{"compound": "one HCl molecule on a freestanding h-BN monolayer with one hydrogen-passivated nanopore (a six-atom hexagon removed, 6 rim atoms, one H per rim atom)", "method": "rev-vdW-DF2 on r²SCAN+rVV10 geometries", "remark": "r2SCAN+rVV10 missed its lab check on the few such cases measured; partly strain, at r2SCAN+rVV10's lattice constant", "ΔE_TS for permeation (vs. free gas) [eV]": 1.71, "penetration barrier relative to the physisorption minimum [eV]": 1.96}
{"compound": "one H2 molecule on free-standing graphene with a divacancy whose 4 rim atoms are replaced by O", "method": "rev-vdW-DF2 on r²SCAN+rVV10 geometries", "remark": "r2SCAN+rVV10 missed its lab check on the few such cases measured; partly strain, at r2SCAN+rVV10's lattice constant", "ΔE_TS for permeation (vs. free gas) [eV]": 2.16, "penetration barrier relative to the physisorption minimum [eV]": 2.23}